Computed values

| Crystal | Symmetry | Theory | Result |
|---|---|---|---|
| BaCrCoP<sub>2</sub> | I-4m2, No. 119 | r²SCAN | nearest-neighbour Co–P distance 2.30 Å; nearest-neighbour Cr–P distance 2.30 Å; nearest-neighbour Ba–P distance 3.38 Å |
| IrCuZn<sub>6</sub> | Pmm2, No. 25 | r²SCAN | nearest-neighbour Cu–Zn distance 2.59 Å; d<sub>NN</sub>(Zn–Zn) 2.59 Å; nearest-neighbour Ir–Zn distance 2.62 Å |
| MgNiRh<sub>2</sub>B | P4/mmm, No. 123 | r²SCAN | nearest-neighbour Ni–B distance 1.92 Å; nearest-neighbour Rh–B distance 2.04 Å; nearest-neighbour Mg–Rh distance 2.80 Å |
| Sc<sub>6</sub>C<sub>3</sub>As | P2<sub>1</sub>/m, No. 11 | r²SCAN | nearest-neighbour Sc–C distance 2.22 Å; nearest-neighbour Sc–As distance 2.74 Å |
| CsKTeF<sub>6</sub> | P3, No. 143 | r²SCAN | nearest-neighbour Te–F distance 1.96 Å; nearest-neighbour K–F distance 2.63 Å; nearest-neighbour Cs–F distance 2.98 Å |
| CrZn<sub>6</sub> | Fm-3m, No. 225 | r²SCAN | nearest-neighbour Cr–Zn distance 2.66 Å |
| CsNa<sub>2</sub>MnO<sub>4</sub> | I-42m, No. 121 | r2SCAN+U | nearest-neighbour Mn–O distance 1.70 Å; nearest-neighbour Na–O distance 2.37 Å; nearest-neighbour Cs–O distance 2.94 Å |
| LaCm<sub>3</sub>O<sub>4</sub>Cl<sub>4</sub> | Amm2, No. 38 | r²SCAN | nearest-neighbour distance d(Cm–O) 2.31 Å; nearest-neighbour La–O distance 2.37 Å; nearest-neighbour La–Cl distance 3.11 Å; nearest-neighbour distance d(Cm–Cl) 3.12 Å |